Computed values

rhombohedral TiCrC₂ (R3̄m) | PET-OMat-S (machine-learned potential) (remark: without LO-TO splitting) | top zone-centre optical mode: 692 cm⁻¹
monoclinic PtPdF₈ (C2), uniaxially strained by -0.5% along [100] | PBE | a-axis lattice constant: 9.442 Å | lattice parameter b: 6.050 Å | c: 6.706 Å | density ρ: 5.521 g/cc | average nearest-neighbor distance ⟨d_NN⟩: 1.928 Å | shortest center-to-vertex distance in the Pt coordination polyhedron: 1.892 Å